HfIr3 (space group Pm-3m) by SCAN → density of states within about 0.2 eV of the Fermi level 0.616 states/eV per atom, mean Fermi velocity 5.360 10⁵ m/s